DFT results

second intermediate along the pathway by which H3PO4 breaks the Hf–O bond of Hf(OH)3-OHf(OH)3 (a cluster representing HfO2) in water, 1 further explicit water, etchant at 1 mol/L, a path on which the metal first binds the new group; at this point: with the bond whole and a new group other than water on the metal | ωB97M-V/SMD//B3LYP-D4 | Hf-O Wiberg bond order (bond to the leaving group): 0.38 | intrinsic atomic orbital charge on the central Hf: 1.79 e | intrinsic atomic orbital charge on the leaving O: -0.81 e
elementary step SiH3Cl* → SiH2Cl* + H* on the Si termination of NiSi2(111) at 15.6 nm⁻² Ni precoverage, in-plane cell area 1.15 nm² | harmonic transition-state theory on optB88-vdW//rev-vdW-DF2 (remark: the same calculation in rev-vdW-DF2 missed its lab check on clean surfaces' barriers) | log10 of the forward rate constant in s⁻¹ (200 °C): 11.6 | log10 of the forward rate constant in s⁻¹ (300 °C): 11.9 | log10 of the forward rate constant in s⁻¹ (400 °C): 12.1 | log10 of the backward rate constant in s⁻¹ (300 °C, per site at unit coverages): 12.7 | log10 of the reaction probability per collision from the gas (300 °C): 0.0
monolayer WSe2, one impact of a neutral 25 eV H atom, normal incidence (polar angle 0°), impact parameter 0.1 Å to the highest W atom and 1.84 Å and 1.87 Å to two top-layer Se atoms, slab temperature 0 K, depths below the host's topmost atom, negative above | r2SCAN molecular dynamics (remark: one trajectory, not a mean) | gain in potential energy (at 0.1 fs): -0.07 eV | gain in potential energy (at 1 fs): -0.08 eV | gain in potential energy (at 1.9 fs): 0.07 eV | gain in potential energy (at 2.9 fs): 0.53 eV | gain in potential energy (at 3.8 fs): 0.51 eV | gain in potential energy (at 4.7 fs): 6.84 eV
Al(CH3)2Cl on Al/Ni-terminated NiAl(110) with preadsorbed acac (2.4 nm⁻²), 1.64 nm² cell, acac: acetylacetonate | optB88-vdW//rev-vdW-DF2 (remark: the same calculation in rev-vdW-DF2 missed its lab check on clean surfaces) | adsorption energy (negative if bound): -1.25 eV